{"formula": "orthorhombic RuB₂(110)", "case": "slab: large", "xc": "the study of adsorption in HSE06+D4 (starting from r2SCAN's structures)", "H₂O adsorption energy (HSE06+D4) [eV]": -0.76, "NH₃ adsorption energy (HSE06+D4) [eV]": -1.57, "HSE06-D4 relative adsorption energy ΔΔE_ads(H₂O − NH₃) [eV]": 0.81}
{"formula": "CoTi2O5", "sg": "Cmcm", "case": "(023) surface", "xc": "the study of adsorption in HSE06+D4 (starting from r2SCAN's structures)", "H₂O adsorption energy (HSE06+D4) [eV]": -0.71, "NH₃ adsorption energy (HSE06+D4) [eV]": -1.01, "HSE06-D4 relative adsorption energy ΔΔE_ads(H₂O − NH₃) [eV]": 0.30}
{"formula": "PbSb2O6-type CaSb₂O₆(0001)", "xc": "the study of adsorption in HSE06+D4 (starting from r2SCAN's structures)", "H₂O adsorption energy (HSE06+D4) [eV]": -1.24}
{"formula": "orthorhombic CaAgAsO₄(010)", "sg": "Cmcm", "xc": "the study of adsorption in HSE06+D4 (starting from r2SCAN's structures)", "H₂O adsorption energy (HSE06+D4) [eV]": -1.06, "NH₃ adsorption energy (HSE06+D4) [eV]": -1.00, "HSE06-D4 relative adsorption energy ΔΔE_ads(H₂O − NH₃) [eV]": -0.06}
{"formula": "CaVO2", "sg": "R-3m", "case": "(10-14) surface", "xc": "the study of adsorption in HSE06+D4 (starting from r2SCAN's structures)", "H₂O adsorption energy (HSE06+D4) [eV]": -0.79, "NH₃ adsorption energy (HSE06+D4) [eV]": -0.74, "HSE06-D4 relative adsorption energy ΔΔE_ads(H₂O − NH₃) [eV]": -0.06}
{"formula": "murdochite-type Ni₆MnO₈(100)", "xc": "the study of adsorption in HSE06+D4 (starting from r2SCAN's structures)", "H₂O adsorption energy (HSE06+D4) [eV]": -0.67}